DFT results

Formula & Space group & System & Theory & Result \\
\hline
ScInN$_2$ & No. 166 & ε = +1.5% along [0001], all other strain components zero & GGA-PBE & static dielectric constant 54.8 \\
GeSiCSn & No. 6 & -1% equibiaxial strain in (010) & GGA-PBEsol & lattice constant a 6.633 Å; lattice constant b 3.298 Å; lattice constant c 6.694 Å; density 5.380 g/cm³; mean distance to the nearest neighbour 2.092 Å; shortest distance from Si to its first shell of neighbours 1.836 Å \\